With r2SCAN, we obtain for Au1 In1 Nb6 (Pm-3) an atomic volume of 18.2 A^3/atom.
With r2SCAN+rVV10, we obtain for the B1 H1 O1 (011) surface (Pmmn) a surface energy γ of 0.10 J/m^2.
Calculations on Ge2 Se1 (Cmmm) (temperature: 300) with Boltzmann equation in r2SCAN yield a mean relative phonon linewidth at room temperature (r2SCAN) of 0.8 % and a Wigner coherence term as a fraction of the total lattice thermal conductivity at room temperature (r2SCAN, Boltzmann transport) of 1.32 %.
Calculations on C3 Ti1 V2 (P-3m1) with PBEsol yield a bulk modulus B0 of 308 GPa.
With r2SCAN, we obtain for the O20 Sb12 Si1 (112) surface (I-4) (remark: perhaps lowered by a distortion) a surface energy γ of 0.31 J/m^2.
Calculations on Hg1 S2 Zn1 (R3m) with r2SCAN+rVV10 yield a net magnetization of 0.00 μB/atom.
Calculations on Mn1 Pd4 (I4/m) with r2SCAN yield a net magnetization of 0.00 μB/atom.
With G0W0 from r2SCAN, we obtain for Hf3 Mo1 (R-3m) an inelastic lifetime τ of 2 eV electrons in the G0W0 approximation of 3.9 fs, a λ_IMFP of electrons at an energy of 2 eV (G0W0) of 1.9 nm, a λ_IMFP of electrons at an energy of 5 eV (G0W0) of 0.6 nm, a quasihole lifetime at 2 eV from one-shot GW of 2.4 fs and an inelastic scattering length of holes at 2 eV in the G0W0 approximation of 1.1 nm.
With r2SCAN+rVV10, we obtain for KMo3Te3 (P63/m) a ΔEf of -0.57 eV per atom.
Calculations on Be1 Cl12 Zr6 (R-3) with r2SCAN yield a ΔEf of -1.90 eV per atom.
Calculations on Br2 C1 Ti2 (P-3m1) with r2SCAN+D4 yield a bulk modulus B0 of 56 GPa.
With r2SCAN, we obtain for Ca1 Ga1 In1 O4 (Pnma) a bulk modulus B0 of 167 GPa.
Calculations on As4 Ba2 Si1 (I-42d) (temperature: 300, bands: hse06, carriers: electrons, doping: 19) with perturbation theory (r2SCAN) yield a high-frequency dielectric constant used as input to AMSET of 10.2.
With HSE06, we obtain for La2 O6 Sr1 (C2/m) a calculated bandgap of 4.95 eV.
Calculations on O8 W3 Zn2 (P2_13) with r2SCAN+U yield a ΔEf of -1.81 eV per atom.
Calculations on B3 Bi1 C3 Pt1 Sc2 (R3) with r2SCAN yield a shear modulus of 63 GPa and a modulus of elasticity in tension of 160 GPa.